underdense amorphous InGaZnO₄ of density 5.24 g/cm³, O atom (neighbours Zn at 1.81 Å (which has 3 O), Ga at 1.83 Å (4 O), In at 2.10 Å (4 O); 3.99 Å from the defect) at an O vacancy holding one H (charge +1; as H on metal; the missing O was bonded to 2 In and 1 Ga; nearest metals In at 2.0 Å, Ga at 2.0 Å, In at 2.1 Å, Ga at 3.0 Å and In at 3.5 Å) | DFT (r2SCAN) (remark: not checked against measurements; a learned potential made the glass; without the cell's charged background, about 0.2 eV higher per unit of positive charge; with the core hole its sign may differ) | initial-state O 1s binding-energy shift (relative to its element's mean in the defect-free film): 0.63 eV | initial-state O 1s binding-energy shift (relative to the same atom without the defect): 0.76 eV
hydroxyl-covered (0001) face of alpha-Al₂O₃ with 15.3 bridged OH groups/nm², band of the bend of OH bonded to two Al (the highest in wavenumber of 5 such; one mode per cell) at the reacting site after the step O-H* + MoCl5 → O-MoCl4* + HCl, A_cell = 1.4 nm² | DFT (PBEsol) (remark: such values missed their lab check in r2SCAN+rVV10; the product may have lower forms) | harmonic wavenumber: 954 cm-1
methylated amorphous SiO₂ with 2.8 Si-CH₃/nm² and 1.4 OH/nm² (model of SiOCH), hydridodimethylaluminium adsorbed, slab cell with a surface area of 1.45 nm² | r2SCAN+rVV10 (remark: one patch of a glass that a learned potential made; the slab may have a lower form) | change in the cell's dipole moment on adsorption (positive if its positive end points outward): -0.34 e Å | zero-point correction to the adsorption energy: 0.07 eV | harmonic entropy of adsorption (250 °C, 1 bar): -181 J/(mol K)
gas-phase oxidative addition Ru(C2H5)Cp(CO) + H2 → RuH2(C2H5)Cp(CO) | ωB97X-D3(BJ) | transition-state entropy at 298 K and 1 bar (relative to the separated reactants, singlet path, step 1 of 2): -77.2 J/(mol K) | zero-point contribution to the transition-state enthalpy (relative to the separated reactants, singlet path, step 1 of 2): 2.4 kJ/mol
AlMe3 adsorbed on 4H-SiC(0001), with one OH on each top Si atom, intact molecule, surface coverage 1.02 nm^-2 | r2SCAN+rVV10 (remark: an idealized termination) | deformation energy of the surface: 0.29 eV | deformation energy of the adsorbate: 0.48 eV | interaction energy of the deformed adsorbate and surface: -1.61 eV | nonlocal dispersion term of the adsorption energy: -0.36 eV
reaction Si(CH3)(OC(CH3)(CHC(CH3)(O)))* → acac* + SiCH3* on Mo(110), acac: acetylacetonate | rev-vdW-DF2 (remark: this method missed its lab check) | activation barrier from the adsorbed reactant: 0.03 eV
CH₃CH₂CH₂CH₂ on Rh(111) | rev-vdW-DF2 | net Bader charge on the adsorbate: -0.06 e | work function change on adsorption (one adsorbate per 1.01 nm²): -0.69 eV | highest harmonic wavenumber of the adsorbate: 3010 cm-1
the gas-phase dissociative ionization e⁻ + ZrCl4 → ZrCl3⁺ + Cl + 2 e⁻ | CCSD(T)//ωB97X-D3(BJ) (remark: not checked against measurements) | thermochemical threshold energy at 0 K: 12.77 eV
vacuum-separated HfO₂ (001) slab containing 6 cation planes and constructed from the non-centrosymmetric orthorhombic structure (space group Pca2_1), polar axis c, with 2 × (OH⁻ added on the positive face and H⁺ added on the negative face) per 26 Å² cell, faces named by its polarization as cut | HSE06 on r2SCAN+rVV10 geometries (remark: not checked against measurements) | energy of the crystal that it was cut from relative to the bulk monoclinic (P21/c) phase: 72.4 meV per cation
Σ27 (115)[1-10] symmetric tilt grain boundary in diamond-cubic Ge | DFT (PBEsol) (remark: not checked against measurements) | grain boundary energy: 0.363 J/m²
native copper oxide modeled as Cu₂O(100) with 5.6 bridging OH nm⁻², reaction HfCl4 → HfCl3* + Cl* at a full inhibitor layer of acetylacetone (enol) (bound by Hacac + OH* → C5H7O2* + H2O; 2.8 per nm²), 10 Pa gas pressure, 1.43 nm² cell | transition-state theory on optB88-vdW//r2SCAN+rVV10 (remark: not checked against measurements; from a constrained structure, not a true saddle; in the adsorbed product the ligand only bridges to the surface; the product can fall back, so it assumes a further step that takes 1 s; the top may be a constrained point on the way into the layer; with estimated vibrations) | log10 of the net rate per site in s⁻¹, ignoring competing reactions (150 °C): -4.9 | log10 of the net rate per site in s⁻¹, ignoring competing reactions (250 °C): -6.3 | log10 of the net rate per site in s⁻¹, ignoring competing reactions (350 °C): -7.3
Si, substitutional B dopant adjacent to a substitutional Bi dopant, defect charge 0, point group C3v | HSE06 at r2SCAN's lattice | mean distance from B to 3 Si neighbours (for the defect's B, 64-site cell, one k-point): 2.066 Å